Relaxed structures from a DFT study of these cases:
- a Si dangling bond (backed by two C and one N) with added Cl near the interface of nitrided SiO2 on 4H-SiC(11-20)
- a Si dangling bond (backed by two C and one N) near the interface of nitrided SiO2 on 4H-SiC(11-20)

They can include metastable forms and reference structures, such as a clean host or a free molecule. Learned potentials proposed many of the starting structures, and made any amorphous part.

A periodic cell (C68ClH3N12O60Si107, charge +2), relaxed in r2SCAN:
251
Lattice="10.6618 0 0 0 10.0772 0 0.2082 1.0451 27.3764" pbc="T T T"
Si 2.621 0.186 0.572
C 2.709 2.149 0.552
Si 0.933 2.896 0.612
Si 8.005 0.418 0.706
Si 9.93 5.409 0.659
Si 6.184 7.836 0.689
C 6.288 9.71 0.691
Si 6.253 2.875 0.761
Si 4.571 5.311 0.756
Si 0.92 7.862 0.751
N 0.993 9.623 0.848
N 7.835 2.17 0.907
N 6.192 4.626 0.896
N 0.855 4.659 0.852
N 4.611 7.058 0.905
N 9.996 7.156 0.895
C 0.026 2.147 2.126
C 8.922 4.688 2.12
C 7.19 7.193 2.147
C 3.603 9.68 2.121
Si 0.063 0.258 2.155
Si 5.364 0.283 2.184
C 5.334 2.167 2.24
Si 3.564 2.763 2.179
Si 8.896 2.799 2.159
C 3.569 4.66 2.213
Si 1.804 5.297 2.183
Si 7.15 5.31 2.18
C 1.859 7.174 2.214
Si 3.632 7.775 2.193
Si 8.967 7.822 2.165
C 8.948 9.722 2.152
Si 2.713 0.237 3.698
Si 8.062 0.268 3.721
C 2.685 2.136 3.721
C 8.052 2.171 3.746
Si 0.903 2.771 3.703
Si 6.255 2.788 3.748
C 0.923 4.661 3.743
Si 4.478 5.296 3.745
Si 9.806 5.306 3.707
C 9.819 7.203 3.743
Si 0.949 7.815 3.743
Si 6.29 7.82 3.719
C 0.928 9.705 3.736
C 6.274 9.711 3.721
C 6.275 4.68 3.754
C 4.506 7.194 3.76
Si 0.059 0.258 5.277
Si 5.391 0.259 5.266
C 0.045 2.151 5.272
C 5.375 2.152 5.287
Si 3.587 2.77 5.262
Si 8.927 2.782 5.277
C 3.6 4.658 5.286
C 8.936 4.669 5.269
Si 1.816 5.293 5.271
Si 7.153 5.305 5.276
C 1.835 7.187 5.282
C 7.168 7.195 5.269
Si 3.618 7.817 5.285
Si 8.947 7.822 5.279
C 3.607 9.703 5.26
C 8.938 9.708 5.273
Si 8.057 0.262 6.818
C 2.717 2.148 6.82
C 8.049 2.154 6.829
Si 0.933 2.775 6.808
Si 6.264 2.78 6.817
C 0.943 4.661 6.82
C 6.277 4.666 6.823
Si 4.49 5.295 6.816
Si 9.824 5.299 6.807
C 4.503 7.188 6.824
C 9.835 7.19 6.815
Si 0.953 7.816 6.821
Si 6.283 7.819 6.812
C 0.945 9.701 6.824
C 6.276 9.704 6.81
Si 2.726 10.334 6.815
C 1.845 7.185 8.349
C 7.175 7.189 8.344
C 10.721 2.147 8.357
C 5.389 2.151 8.357
Si 3.605 2.775 8.362
Si 8.938 2.775 8.365
C 3.616 4.662 8.359
C 8.947 4.661 8.355
Si 1.832 5.293 8.354
Si 7.164 5.298 8.356
Si 3.624 7.815 8.37
Si 8.955 7.815 8.359
C 3.615 9.702 8.358
C 8.949 9.701 8.356
Si 0.068 10.333 8.377
Si 5.396 10.337 8.357
C 2.729 2.147 9.914
C 8.056 2.149 9.914
Si 0.943 2.768 9.9
Si 6.274 2.779 9.895
C 0.954 4.656 9.893
C 6.288 4.665 9.897
Si 4.506 5.294 9.897
Si 9.832 5.288 9.897
C 4.52 7.189 9.903
C 9.85 7.183 9.883
Si 0.969 7.81 9.899
Si 6.3 7.816 9.894
C 0.958 9.697 9.921
C 6.288 9.701 9.883
Si 2.739 10.331 9.921
Si 8.067 10.335 9.91
C 10.726 2.141 11.434
C 5.407 2.159 11.43
C 3.641 4.667 11.433
C 8.944 4.653 11.442
Si 1.85 5.279 11.43
Si 7.163 5.296 11.443
C 1.868 7.184 11.409
C 7.192 7.192 11.416
Si 8.98 7.815 11.433
C 8.957 9.705 11.44
Si 5.418 10.338 11.433
Si 3.612 2.776 11.464
Si 8.939 2.761 11.468
Si 3.652 7.811 11.463
C 3.628 9.705 11.46
Si 10.737 10.323 11.489
C 9.909 7.185 12.945
C 2.698 2.153 13.037
Si 0.928 2.734 12.999
Si 6.269 2.781 13.001
C 0.956 4.637 12.969
C 6.289 4.67 13.018
Si 4.5 5.296 13.007
Si 9.867 5.3 12.955
C 4.572 7.18 13.018
Si 1.015 7.803 12.981
Si 6.339 7.81 12.992
C 6.314 9.704 12.966
Si 2.727 10.346 13.023
Si 8.088 10.314 13.031
C 8.05 2.142 13.063
C 0.967 9.688 13.075
N 2.031 7.11 14.224
N 10.617 2.019 14.299
N 5.242 2.144 14.264
N 3.509 4.628 14.306
N 7.351 7.146 14.273
N 9.04 9.584 14.335
Si 1.904 5.377 14.418
Si 8.958 7.827 14.447
Si 5.361 10.459 14.406
Si 9.067 2.811 14.52
Si 3.661 2.878 14.495
C 9.03 4.695 14.536
Si 7.26 5.385 14.479
Si 3.604 7.819 14.499
C 3.662 9.686 14.493
Si 10.628 10.344 14.588
H 3.16 10.038 15.405
O 6.325 10.086 15.624
O 0.939 5.162 15.725
O 9.69 7.134 15.734
O 6.472 4.931 15.804
Si 10.006 5.523 15.934
O 4.166 7.249 15.899
O 3.142 2.513 16.003
O 0.466 9.895 16.081
Cl 8.448 2.206 16.349
O 4.146 4.658 17.091
Si 5.734 4.996 17.232
Si 6.315 9.942 17.216
Si 3.292 3.329 17.432
O 9.528 5.111 17.408
Si 4.589 7.501 17.446
O 5.054 9.031 17.601
O 7.71 9.289 17.622
Si 0.531 9.952 17.735
O 5.818 6.505 17.785
O 6.214 1.289 17.904
O 1.839 3.601 18.047
O 0.423 1.423 18.129
O 6.382 3.911 18.22
O 1.94 9.373 18.267
O 3.369 7.247 18.466
O 4.133 2.551 18.581
O 10.042 9.148 18.552
Si 5.742 2.533 18.78
Si 0.908 2.674 19.005
Si 9.838 5.025 18.997
Si 8.496 9.283 19.031
O 0.415 6.019 19.336
Si 2.727 8.447 19.349
O 10.255 3.519 19.403
O 7.877 8.036 19.843
O 8.577 5.496 19.903
O 8.236 10.613 19.931
O 3.95 9.235 20.048
O 1.773 2.208 20.279
O 6.264 2.349 20.279
O 1.767 7.883 20.522
Si 0.646 6.758 20.765
Si 8.413 6.857 20.793
Si 7.178 1.201 20.976
O 9.887 7.368 21.261
O 6.126 10.126 21.446
Si 4.542 9.753 21.456
Si 2.335 1.835 21.729
O 3.718 1.021 21.769
O 1.033 5.677 21.912
O 8.033 1.938 22.143
O 7.442 6.611 22.051
O 1.166 0.973 22.464
O 4.275 8.589 22.549
O 2.658 3.15 22.624
O 9.655 4.103 22.634
Si 8.304 3.265 23.039
O 6.976 4.201 22.957
Si 10.823 5.126 23.163
Si 6.813 5.779 23.3
O 5.282 6.301 23.57
Si 4.928 7.88 23.837
O 10.168 6.339 23.981
O 6.381 8.535 24.052
Si 1.021 10.833 24.055
Si 2.306 3.373 24.181
O 1.171 4.501 24.253
O 10.136 10.711 24.445
O 1.901 9.569 24.513
O 8.581 2.79 24.576
O 7.663 5.975 24.682
O 1.666 2.033 24.825
O 8.879 8.251 25.044
O 7.558 10.523 25.036
O 3.589 3.754 25.078
Si 9.075 6.649 25.099
Si 8.896 1.334 25.184
O 4.013 8.22 25.151
Si 7.427 8.932 25.182
Si 2.846 9.17 25.751
Si 4.029 4.011 26.594
O 9.508 6.126 26.581
O 6.904 8.401 26.621
O 3.384 10.492 26.612
O 9.173 1.334 26.781
O 5.58 3.492 26.824
H 0.386 3.63 26.764
O 4.091 5.638 26.84
O 1.885 8.374 26.796
H 5.964 11.098 27.171

A periodic cell (C68ClH3N12O60Si107, charge +1, net moment 1 μB), relaxed in r2SCAN:
251
Lattice="10.6618 0 0 0 10.0772 0 0.2082 1.0451 27.3764" pbc="T T T"
Si 2.635 0.182 0.582
C 2.725 2.143 0.557
Si 0.95 2.893 0.624
Si 8.018 0.413 0.714
Si 9.949 5.398 0.67
Si 6.199 7.828 0.697
C 6.304 9.702 0.694
Si 6.27 2.868 0.771
N 0.875 4.655 0.849
Si 4.589 5.301 0.766
Si 0.935 7.854 0.759
N 1.007 9.617 0.849
N 7.854 2.163 0.906
N 6.213 4.619 0.894
N 4.626 7.051 0.905
N 10.011 7.149 0.896
C 0.042 2.141 2.128
C 8.936 4.681 2.121
C 7.205 7.186 2.147
C 3.619 9.673 2.123
Si 0.075 0.253 2.159
Si 5.377 0.277 2.187
C 5.349 2.16 2.24
Si 3.582 2.758 2.19
Si 8.912 2.791 2.166
C 3.584 4.655 2.214
Si 1.819 5.287 2.191
Si 7.166 5.299 2.187
C 1.875 7.167 2.215
Si 3.646 7.767 2.196
Si 8.98 7.813 2.169
C 8.963 9.714 2.153
Si 2.722 0.233 3.699
Si 8.072 0.263 3.723
C 2.696 2.132 3.723
C 8.065 2.165 3.747
Si 0.917 2.766 3.711
C 0.937 4.658 3.743
Si 9.82 5.297 3.715
C 9.832 7.197 3.744
Si 0.96 7.808 3.744
Si 6.301 7.813 3.721
C 0.94 9.7 3.736
C 6.287 9.705 3.723
Si 6.269 2.782 3.754
C 6.287 4.675 3.754
Si 4.493 5.288 3.751
C 4.519 7.189 3.761
Si 0.064 0.254 5.274
Si 5.398 0.254 5.264
C 0.052 2.147 5.271
C 5.384 2.149 5.286
Si 3.597 2.765 5.268
Si 8.936 2.777 5.282
C 3.607 4.655 5.286
C 8.942 4.665 5.27
Si 1.824 5.287 5.276
Si 7.162 5.299 5.282
C 1.843 7.184 5.283
C 7.176 7.192 5.271
Si 3.624 7.811 5.282
Si 8.953 7.816 5.277
C 3.615 9.7 5.261
C 8.946 9.703 5.274
C 2.719 2.147 6.818
C 8.051 2.152 6.827
Si 0.937 2.772 6.812
Si 6.267 2.776 6.821
C 0.945 4.659 6.82
C 6.279 4.664 6.824
Si 4.494 5.292 6.821
Si 9.827 5.296 6.811
C 4.506 7.187 6.826
C 9.838 7.188 6.817
Si 0.956 7.812 6.816
Si 6.286 7.816 6.809
C 0.949 9.699 6.824
C 6.279 9.702 6.811
Si 2.728 10.331 6.81
Si 8.06 10.336 6.814
C 1.843 7.186 8.35
C 7.174 7.189 8.345
C 10.718 2.147 8.355
C 5.386 2.151 8.356
Si 3.603 2.774 8.365
Si 8.936 2.774 8.368
C 3.612 4.662 8.359
C 8.944 4.661 8.355
Si 1.829 5.292 8.357
Si 7.162 5.298 8.359
Si 3.621 7.814 8.364
Si 8.953 7.814 8.354
C 3.613 9.702 8.358
C 8.947 9.701 8.357
Si 0.065 10.332 8.37
Si 5.394 10.336 8.351
C 2.72 2.149 9.913
C 8.049 2.15 9.913
Si 0.935 2.768 9.9
Si 6.267 2.778 9.897
C 0.945 4.657 9.892
C 6.28 4.666 9.897
Si 4.5 5.295 9.898
Si 9.825 5.29 9.899
C 4.515 7.191 9.902
C 9.843 7.185 9.885
Si 0.963 7.81 9.892
Si 6.293 7.817 9.888
C 0.952 9.698 9.921
C 6.282 9.703 9.883
Si 2.731 10.33 9.913
Si 8.062 10.334 9.903
C 10.712 2.143 11.433
C 5.394 2.162 11.429
C 3.627 4.669 11.433
C 8.93 4.655 11.442
Si 1.839 5.282 11.428
Si 7.153 5.3 11.443
C 1.857 7.188 11.408
C 7.182 7.197 11.416
Si 8.97 7.817 11.426
C 8.944 9.709 11.441
Si 5.407 10.338 11.427
Si 3.601 2.777 11.463
Si 8.927 2.762 11.468
Si 3.639 7.812 11.454
C 3.618 9.708 11.457
Si 10.725 10.323 11.48
C 9.894 7.188 12.945
C 2.681 2.154 13.036
Si 0.912 2.736 12.996
Si 6.255 2.784 12.999
C 0.939 4.639 12.967
C 6.273 4.673 13.018
Si 4.486 5.3 13.003
Si 9.854 5.306 12.951
C 4.559 7.183 13.015
Si 1 7.804 12.97
Si 6.325 7.812 12.985
C 6.3 9.709 12.966
Si 2.712 10.346 13.013
Si 8.078 10.313 13.024
C 8.034 2.145 13.064
C 0.955 9.69 13.074
N 2.013 7.114 14.225
N 10.6 2.022 14.299
N 5.225 2.149 14.265
N 3.493 4.631 14.307
N 7.334 7.15 14.274
N 9.022 9.589 14.341
Si 1.887 5.381 14.411
Si 8.945 7.833 14.436
Si 5.345 10.461 14.397
Si 9.051 2.813 14.515
Si 3.644 2.881 14.487
C 9.014 4.697 14.535
Si 7.246 5.392 14.472
Si 3.587 7.821 14.487
C 3.647 9.688 14.488
Si 10.61 10.343 14.575
H 3.138 10.041 15.396
O 6.303 10.101 15.627
O 0.924 5.164 15.724
O 9.67 7.138 15.732
O 6.461 4.935 15.803
Si 9.991 5.528 15.923
O 4.151 7.254 15.894
O 3.13 2.517 16.004
O 0.455 9.905 16.079
Cl 8.433 2.219 16.356
O 4.135 4.665 17.095
Si 5.723 5.002 17.225
Si 6.3 9.947 17.212
Si 3.282 3.334 17.426
O 9.522 5.119 17.407
Si 4.576 7.505 17.436
O 5.04 9.034 17.603
O 7.691 9.288 17.624
Si 0.52 9.959 17.725
O 5.805 6.51 17.784
O 6.204 1.286 17.92
O 0.419 1.425 18.14
O 1.833 3.607 18.052
O 6.37 3.918 18.22
O 1.928 9.377 18.267
O 3.359 7.251 18.464
O 10.031 9.155 18.548
O 4.123 2.556 18.58
Si 5.732 2.54 18.779
Si 0.904 2.679 19.008
Si 9.836 5.032 18.991
Si 8.486 9.291 19.025
O 0.414 6.024 19.335
Si 2.72 8.452 19.343
O 10.252 3.527 19.407
O 8.578 5.505 19.902
O 7.876 8.047 19.851
O 8.23 10.622 19.925
O 3.942 9.24 20.047
O 1.769 2.219 20.286
O 6.257 2.361 20.28
O 1.767 7.887 20.523
Si 0.646 6.761 20.763
Si 8.415 6.864 20.793
Si 7.174 1.211 20.97
O 9.889 7.374 21.262
O 6.123 10.133 21.439
Si 4.541 9.755 21.452
Si 2.336 1.841 21.733
O 3.716 1.022 21.77
O 1.034 5.679 21.91
O 8.032 1.943 22.138
O 7.449 6.614 22.054
O 1.169 0.977 22.467
O 4.285 8.588 22.544
O 2.667 3.152 22.631
O 9.666 4.099 22.635
Si 8.311 3.265 23.041
O 6.986 4.205 22.959
Si 10.831 5.126 23.165
Si 6.823 5.783 23.307
O 5.29 6.303 23.569
Si 4.936 7.883 23.838
O 10.17 6.338 23.979
O 6.391 8.535 24.049
Si 1.028 10.835 24.061
Si 2.318 3.376 24.19
O 1.186 4.509 24.251
O 10.142 10.71 24.442
O 1.914 9.575 24.512
O 8.589 2.786 24.574
O 7.672 5.976 24.686
O 1.667 2.038 24.826
O 8.887 8.251 25.041
O 7.566 10.521 25.025
O 3.601 3.751 25.085
Si 9.086 6.649 25.11
O 4.019 8.224 25.145
Si 8.903 1.331 25.188
Si 7.434 8.931 25.185
Si 2.855 9.173 25.758
Si 4.046 4.005 26.606
O 9.527 6.125 26.583
O 6.911 8.4 26.618
O 3.395 10.494 26.611
O 9.181 1.324 26.78
O 5.598 3.485 26.826
H 0.409 3.622 26.772
O 4.112 5.632 26.841
O 1.893 8.374 26.792
H 5.977 11.092 27.176

A periodic cell (C68ClH3N12O60Si107), relaxed in r2SCAN:
251
Lattice="10.6618 0 0 0 10.0772 0 0.2082 1.0451 27.3764" pbc="T T T"
Si 2.656 0.193 0.597
C 2.747 2.147 0.568
Si 0.973 2.89 0.633
Si 9.982 5.401 0.679
Si 6.226 7.821 0.711
C 6.336 9.693 0.706
Si 8.047 0.402 0.753
Si 6.295 2.858 0.77
N 0.905 4.653 0.84
Si 4.624 5.297 0.77
Si 0.971 7.85 0.775
N 7.879 2.155 0.907
N 6.246 4.61 0.885
N 4.654 7.045 0.902
N 10.046 7.149 0.897
N 1.034 9.613 0.852
C 0.071 2.13 2.126
C 8.97 4.67 2.114
C 7.242 7.171 2.141
C 3.65 9.663 2.115
Si 0.106 0.242 2.168
Si 5.406 0.266 2.195
C 5.378 2.148 2.234
Si 3.615 2.75 2.196
Si 8.944 2.781 2.166
C 3.619 4.645 2.209
Si 1.856 5.276 2.188
Si 7.201 5.285 2.183
C 1.911 7.155 2.214
Si 3.678 7.757 2.198
Si 9.015 7.802 2.176
C 8.996 9.7 2.168
Si 2.756 0.216 3.698
Si 8.105 0.245 3.731
C 2.729 2.114 3.716
C 8.099 2.147 3.738
Si 0.955 2.749 3.708
Si 6.308 2.764 3.747
C 0.974 4.64 3.73
C 6.324 4.657 3.741
Si 4.535 5.273 3.745
Si 9.862 5.279 3.71
C 9.872 7.178 3.735
Si 0.997 7.79 3.742
Si 6.338 7.795 3.718
C 0.977 9.683 3.729
C 6.323 9.687 3.718
C 4.558 7.173 3.75
C 3.656 9.676 5.247
Si 0.102 0.231 5.267
Si 5.435 0.23 5.258
C 0.09 2.124 5.257
C 5.422 2.125 5.27
Si 3.642 2.742 5.256
Si 8.98 2.753 5.27
C 3.648 4.632 5.269
C 8.982 4.641 5.251
Si 1.872 5.264 5.261
Si 7.209 5.274 5.267
C 1.888 7.161 5.267
C 7.22 7.168 5.255
Si 3.664 7.788 5.272
Si 8.993 7.791 5.266
C 8.988 9.679 5.264
C 2.762 2.118 6.797
C 8.093 2.122 6.805
Si 0.987 2.743 6.79
Si 6.317 2.747 6.799
C 0.99 4.63 6.794
C 6.322 4.635 6.8
Si 4.546 5.262 6.8
Si 9.88 5.266 6.786
C 4.554 7.158 6.804
C 9.886 7.159 6.792
Si 0.999 7.782 6.795
Si 6.328 7.785 6.789
C 0.995 9.67 6.804
C 6.324 9.672 6.793
Si 2.769 10.302 6.793
Si 8.1 10.306 6.798
C 0.102 2.112 8.327
C 5.432 2.116 8.328
Si 3.657 2.738 8.334
Si 8.989 2.739 8.336
C 3.66 4.627 8.332
C 8.992 4.626 8.321
Si 1.886 5.258 8.323
Si 7.218 5.262 8.326
C 1.895 7.152 8.319
C 7.225 7.155 8.316
Si 3.668 7.778 8.338
Si 8.999 7.778 8.321
C 3.662 9.667 8.333
C 8.996 9.667 8.329
Si 0.11 10.297 8.343
Si 5.438 10.3 8.327
C 9.898 7.145 9.842
C 2.771 2.107 9.875
C 8.099 2.11 9.876
Si 0.992 2.728 9.861
Si 6.324 2.737 9.857
C 0.998 4.617 9.852
C 6.331 4.624 9.859
Si 4.559 5.255 9.862
Si 9.884 5.25 9.851
C 4.569 7.15 9.872
Si 1.014 7.769 9.85
Si 6.342 7.775 9.851
C 1.005 9.657 9.888
C 6.334 9.662 9.855
Si 2.781 10.287 9.88
Si 8.11 10.294 9.864
C 0.106 2.096 11.392
C 5.449 2.114 11.387
Si 3.66 2.73 11.409
Si 8.989 2.718 11.414
C 3.684 4.623 11.397
C 8.987 4.609 11.388
Si 1.901 5.237 11.376
Si 7.213 5.253 11.391
C 1.914 7.143 11.364
C 7.236 7.151 11.374
Si 3.694 7.763 11.419
Si 9.022 7.772 11.37
C 3.674 9.658 11.425
C 8.998 9.664 11.397
Si 0.116 10.277 11.436
Si 5.458 10.291 11.391
Si 0.973 2.686 12.945
Si 6.326 2.726 12.94
C 1.003 4.586 12.91
Si 9.917 5.256 12.879
C 9.952 7.139 12.883
Si 1.056 7.753 12.915
Si 6.382 7.758 12.938
C 6.362 9.653 12.933
C 2.741 2.096 12.977
C 8.097 2.096 13.007
C 6.337 4.617 12.964
Si 4.555 5.243 12.961
C 4.619 7.127 12.992
C 1.011 9.641 13.039
Si 2.772 10.286 12.973
Si 8.133 10.266 12.963
N 5.319 2.071 14.213
N 2.068 7.052 14.163
N 7.395 7.1 14.224
N 10.655 1.978 14.256
N 3.574 4.56 14.281
Si 1.969 5.315 14.339
N 9.065 9.545 14.284
Si 3.729 2.802 14.393
Si 7.304 5.344 14.407
Si 9.001 7.793 14.352
Si 5.426 10.378 14.372
Si 9.104 2.764 14.452
C 9.072 4.65 14.462
Si 3.632 7.754 14.46
C 3.71 9.62 14.454
Si 10.648 10.298 14.516
H 3.189 9.979 15.351
O 1.005 5.114 15.643
O 9.746 7.114 15.646
O 6.477 4.904 15.719
O 6.325 9.942 15.651
Si 10.08 5.507 15.783
O 3.257 2.322 15.88
O 4.09 7.157 15.907
O 0.438 9.881 16.043
Cl 8.443 2.125 16.277
Si 5.991 4.845 17.246
Si 6.006 10.09 17.221
Si 4.097 2.464 17.274
O 9.683 5.112 17.279
O 5.336 1.456 17.427
O 4.632 3.979 17.383
Si 4.537 7.38 17.444
O 5.006 8.905 17.629
Si 0.416 9.842 17.68
O 5.722 6.343 17.774
O 7.144 4.171 18.107
O 7.337 9.994 18.083
O 1.143 3.745 18.183
O 1.734 9.069 18.203
O 0.524 1.264 18.25
O 3.094 2.035 18.444
O 9.769 9.172 18.38
O 3.364 7.136 18.534
Si 10.492 4.58 18.56
Si 1.567 2.337 18.824
Si 8.368 9.416 19.167
Si 2.615 8.326 19.342
O 9.445 3.63 19.359
O 0.338 5.859 19.373
Si 7.869 3.987 19.513
O 7.744 8.045 19.786
O 3.741 9.291 20.003
O 7.09 2.76 20.215
O 7.859 5.421 20.257
O 8.481 10.534 20.348
O 1.544 2.422 20.427
O 1.657 7.762 20.525
Si 0.519 6.64 20.758
Si 8.175 6.892 20.84
Si 7.334 1.381 21.04
O 9.731 7.236 21.145
O 5.993 10.521 21.091
Si 4.477 9.942 21.29
O 3.62 1.167 21.662
Si 2.233 1.951 21.788
O 0.924 5.638 21.959
O 7.385 6.897 22.244
O 4.402 8.8 22.439
O 1.131 1.023 22.524
O 7.88 1.946 22.468
O 2.597 3.228 22.711
O 9.599 4.065 22.763
O 6.95 4.366 23.04
Si 8.206 3.343 23.239
Si 10.747 5.133 23.244
Si 6.761 5.944 23.405
O 5.218 6.461 23.588
Si 4.929 8.066 23.775
O 10.058 6.375 23.977
O 6.38 8.691 24.059
Si 0.938 10.917 24.111
Si 2.257 3.442 24.271
O 1.127 4.581 24.345
O 10.032 10.873 24.406
O 1.758 9.629 24.59
O 8.465 2.928 24.792
O 7.582 6.105 24.802
O 1.601 2.1 24.887
O 3.961 8.375 25.037
O 3.578 3.781 25.113
O 8.883 8.344 25.052
O 7.516 10.613 25.143
Si 9.039 6.735 25.157
Si 7.422 9.015 25.22
Si 8.845 1.431 25.278
Si 2.807 9.245 25.755
Si 4.062 4.014 26.629
O 9.538 6.172 26.588
O 6.91 8.4 26.618
O 3.389 10.548 26.589
O 9.237 1.317 26.834
O 5.614 3.485 26.821
H 0.432 3.624 26.781
O 4.141 5.642 26.84
O 1.941 8.377 26.81
H 6.014 11.09 27.19
